crystal; symmetry; theory; room-temperature resistivity [μΩ cm]
IrSr2; Fm-3m; r²SCAN; 41.8